H-passivated Si(001)-(2×1) with rebonded SB step edges, reaction Ge2H6(g) + H* → GeH3* + GeH4(g) (exchange with a surface group; the molecule's Ge atom gives one of its own H atoms to the leaving group, and takes the surface's) at a surface Si atom that is rebonded to a step, surface cell area 4.73 nm² by transition-state theory on ωB97M-V//r2SCAN+rVV10 (remark: not checked against measurements) -> log10 of the rate coefficient in s⁻¹ for crossing the barrier out of the adsorbed state at 800 °C 5.7, log10 of the rate coefficient in s⁻¹ for crossing the barrier out of the adsorbed state at 1000 °C 6.9